Calculated properties

In4SbTe3 (space group I4/mmm) by v2-sregTM → density of states within about 0.4 eV of the Fermi level 0.356 states/eV per atom
tetragonal Pt5TlP (space group P4/mmm), neutral N_i, 28-atom host supercell by HSE06 hybrid DFT → density of states within about 0.4 eV of the Fermi level 0.231 states/eV per atom